DFT results

Compound & Space group & Theory & Re ε$_r$ at 633 nm wavelength & Imaginary part of the relative permittivity at 633 nm \\
\hline
RhLaSbO & No. 129 & r²SCAN & 9.8 & 12 \\
Y2Ag7Al3 & P2/m & r²SCAN & -6.5 & 9.8 \\
InZn$_3$Au$_4$ & No. 51 & r²SCAN & -20 & 22 \\
ScBa$_3$Te$_2$O$_9$ & No. 164 & r²SCAN & 4.8 & 1.3 \\
Zn$_2$Pt$_8$W & No. 12 & r²SCAN & 1.0 & 40 \\
Ga$_5$Zn & No. 123 & r²SCAN & -62 & 18 \\
ZnPt$_2$Ni & No. 65 & r²SCAN & -6.6 & 21 \\
Y2Pd4Ga3Al & P-4m2 & r²SCAN & -9.4 & 9.5 \\
Ni$_{12}$Yb$_2$P$_7$ & No. 174 & r²SCAN & -2.3 & 15 \\
AuYP$_2$ & No. 129 & r²SCAN & 3.9 & 15 \\
In$_4$Ag$_6$Sr & No. 174 & r²SCAN & -14 & 9.8 \\
SnPt$_4$Sr$_2$Sb$_3$ & No. 115 & r²SCAN & -4.0 & 14 \\
Zn$_4$AuBa$_5$ & No. 123 & r²SCAN & -2.3 & 10 \\
Ga$_8$Mg$_3$Ca$_3$ & No. 71 & r²SCAN & 2.4 & 29 \\
PuBaN$_2$ & No. 194 & r²SCAN & 5.8 & 7.7 \\
Pt$_2$CuTe$_4$ & No. 65 & r2SCAN+rVV10 & 4.2 & 16 \\
SrCa2Pd3Pt6 & R-3m & r²SCAN & -9.2 & 24 \\
ScMgCu2 & P4/mmm & r²SCAN & -4.7 & 15 \\
NiMoTi$_3$ & No. 63 & r²SCAN & -3.5 & 32 \\
TbNiSb2 & P4/nmm & r²SCAN & -1.6 & 9.1 \\
Ti3NbC2 & R-3m & r²SCAN & 0.11 & 18 \\
Al$_7$Zr$_6$ & No. 166 & r²SCAN & -2.0 & 27 \\
LaRh2Ga3 & Cmcm & r²SCAN & -4.2 & 15 \\
Sc2ZrCu & P4/mmm & r²SCAN & -2.5 & 16 \\
GaSc$_6$Te$_3$S$_2$ & No. 12 & r²SCAN & 0.73 & 11 \\
Ca3Pd2 & R-3 & r²SCAN & -7.2 & 9.2 \\
Mo$_{11}$V & No. 71 & r²SCAN & -0.77 & 31 \\
Zn$_3$NiMg & No. 1 & r²SCAN & -3.7 & 25 \\
Ga$_4$Ag$_2$Ca$_3$ & No. 12 & r²SCAN & -11 & 26 \\
Ni$_3$Co$_2$Fe$_3$ & No. 71 & r²SCAN & -7.2 & 25 \\
Pt$_9$PdY$_2$ & No. 123 & r²SCAN & 0.23 & 20 \\
Y$_8$SiTe$_3$S$_3$ & No. 166 & r2SCAN+rVV10 & 1.6 & 10 \\